DFT results

Cd₃Ir₂ (space group P3̄m1)
functional: BEEF-vdW
bulk modulus: 103 GPa